Crystal	Method	Remark	D(0 K) [eV]
gas-phase dissociation HfCpMe2⁻ → HfCpMe⁻ + CH3	ωB97M-V//ωB97X-D3(BJ)	not checked against measurements	3.00
gas-phase dissociation SnEtCl⁺ → SnEt⁺ + Cl	ωB97M-V//ωB97X-D3(BJ)	not checked against measurements	2.54
gas-phase unimolecular decomposition of the W(CO)(PH3) cation to the W(PH3) cation and neutral CO	ωB97M-V//ωB97X-D3(BJ)	not checked against measurements	1.51
the gas-phase dissociation Si(nPr)Cl2⁻ → Si(nPr)Cl⁻ + Cl	ωB97M-V//ωB97X-D3(BJ)	not checked against measurements	4.78